{"formula": "Hf2W3N5", "sg": "R-3m, #166", "xc": "DFT (PBEsol)", "remark": "doubtful", "density of states within about 0.2 eV of the Fermi level [states/eV per atom]": 0.499}
{"formula": "Hf3Zr3Al6C10", "sg": "P3m1", "case": "+4.5% biaxial strain in the (11-20) plane", "xc": "PET-OMAD-S (machine-learned potential)", "energy relative to the unstrained cell [meV/atom]": 55.98, "mean in-plane stress, positive in tension [GPa]": 15.72}